When WNi₄ [I4/mmm] (using the WRh₄ cell parameters) is calculated with PBEsol+DMFT, the largest screened d-shell local moment in the paramagnetic phase is 0.518 Bohr magnetons, the maximum instantaneous local moment of a d shell is 1.064 Bohr magnetons and the quasi-particle mass in units of the bare band mass is 2.481. We ran PBEsol+DMFT on Ba₂CoGa [R3m] (uniaxial strain ∥ [112̄0]: -0.5%) and found that its largest screened d-shell local moment in the paramagnetic phase is 0.367 Bohr magnetons, its maximum instantaneous local moment of a d shell is 1.449 Bohr magnetons and its quasi-particle mass in units of the bare band mass is 1.265. When Ti₄NbCo₅ [P4/mmm] (under 3 GPa pressure) is calculated with PBEsol+DMFT, the largest screened d-shell local moment in the paramagnetic phase is 0.602 Bohr magnetons, the maximum instantaneous local moment of a d shell is 1.762 Bohr magnetons and the quasi-particle mass in units of the bare band mass is 1.741. When Sr₂CoAuC [P4/mmm] is calculated with PBEsol+DMFT, the largest screened d-shell local moment in the paramagnetic phase is 1.169 Bohr magnetons, the maximum instantaneous local moment of a d shell is 1.697 Bohr magnetons and the quasi-particle mass in units of the bare band mass is 4.731. When VSb2 [I4/mcm] (on the lattice of FeSb2) is calculated with PBEsol+DMFT, the largest screened d-shell local moment in the paramagnetic phase is 0.547 Bohr magnetons, the maximum instantaneous local moment of a d shell is 1.980 Bohr magnetons and the quasi-particle mass in units of the bare band mass is 1.449. When NbSiP [P4/nmm] (+4.5% shear strain between [001] and [110]) is calculated with PBEsol+DMFT, the largest screened d-shell local moment in the paramagnetic phase is 0.000 Bohr magnetons, the maximum instantaneous local moment of a d shell is 1.698 Bohr magnetons and the quasi-particle mass in units of the bare band mass is 1.048. When CuMn₂As₂O₈ [P1̄] is calculated with PBEsol+DMFT, the largest screened d-shell local moment in the paramagnetic phase is 4.848 Bohr magnetons and the maximum instantaneous local moment of a d shell is 4.863 Bohr magnetons. When Mo₂B₃ [Imm2] is calculated with PBEsol+DMFT, the largest screened d-shell local moment in the paramagnetic phase is 0.040 Bohr magnetons, the maximum instantaneous local moment of a d shell is 1.717 Bohr magnetons and the quasi-particle mass in units of the bare band mass is 1.072. We ran PBEsol+DMFT on Mg₆NiPtPd₄ [I4/mmm] and found that its largest screened d-shell local moment in the paramagnetic phase is 0.071 Bohr magnetons, its maximum instantaneous local moment of a d shell is 0.874 Bohr magnetons and its quasi-particle mass in units of the bare band mass is 1.084. We ran PBEsol+DMFT on niobium monotelluride [P6̄m2] and found that its largest screened d-shell local moment in the paramagnetic phase is 0.156 Bohr magnetons, its maximum instantaneous local moment of a d shell is 1.800 Bohr magnetons and its quasi-particle mass in units of the bare band mass is 1.162. When VSiW [I4mm] is calculated with PBEsol+DMFT, the largest screened d-shell local moment in the paramagnetic phase is 0.224 Bohr magnetons, the maximum instantaneous local moment of a d shell is 1.815 Bohr magnetons and the quasi-particle mass in units of the bare band mass is 1.164. We ran PBEsol+DMFT on V₃S₂ [I4/mmm] and found that its largest screened d-shell local moment in the paramagnetic phase is 0.200 Bohr magnetons, its maximum instantaneous local moment of a d shell is 1.853 Bohr magnetons and its quasi-particle mass in units of the bare band mass is 1.272. We ran PBEsol+DMFT on Mn3PtAs [P-4m2] and found that its largest screened d-shell local moment in the paramagnetic phase is 3.605 Bohr magnetons and its maximum instantaneous local moment of a d shell is 3.761 Bohr magnetons. When Ca₂Ni₂Ga [C2/m] is calculated with PBEsol+DMFT, the largest screened d-shell local moment in the paramagnetic phase is 0.044 Bohr magnetons, the maximum instantaneous local moment of a d shell is 0.922 Bohr magnetons and the quasi-particle mass in units of the bare band mass is 1.159. We ran PBEsol+DMFT on TiWCN [I4₁md] and found that its largest screened d-shell local moment in the paramagnetic phase is 0.053 Bohr magnetons, its maximum instantaneous local moment of a d shell is 1.487 Bohr magnetons and its quasi-particle mass in units of the bare band mass is 1.063. When CrRu3 [Pm-3m] is calculated with PBEsol+DMFT, the largest screened d-shell local moment in the paramagnetic phase is 0.550 Bohr magnetons, the maximum instantaneous local moment of a d shell is 2.160 Bohr magnetons and the quasi-particle mass in units of the bare band mass is 1.332.